| Crystal | Space group | Case | Theory | Remark | Result | measured |
|---|---|---|---|---|---|---|
| LaYTa2O8 | C2 | -0.75% isotropic strain within the (001) plane | PBE | - | lattice constant a 7.111 Å; lattice parameter b 11.24 Å; c 5.143 Å; ρ_calc 7.522 g/cm^3; average distance from each atom to its closest neighbor 1.983 Å; minimum distance from O to its nearest neighbors 1.867 Å | - |
| TaNb4N5 | P-6m2 | - | LDA | doubtful: it includes the strain energy of another functional's geometry | formation energy from the elements -1.56 eV per atom | - |
| GeWO5 | I4mm | - | MACE-MPA-0 (machine-learned potential) | - | cell volume per atom 16.7 Å³ per atom | - |
| Zn3CdS3Se | Amm2 | - | r2SCAN | - | bulk modulus 69 GPa | - |
| Sb2S3 (antimony(III) sulfide) | Pnma | - | PBE0 | - | calculated lowest direct band-gap energy E_dir 2.468 eV | smallest direct gap = 1.72 eV (single crystal, optical absorption) |
| HfZrNb2O8 | Pmm2 | - | PBEsol | doubtful | DOS near EF (about ±0.4 eV) 0.609 states/eV per atom | - |
| 1T-vanadium ditelluride | - | - | PBEsol | - | net magnetization 0.19 μB per atom | - |
| ScGaB2N4 | Amm2 | +1% uniaxial strain parallel to [010] | PBEsol | - | cell volume per atom 9.0 Å³ per atom | - |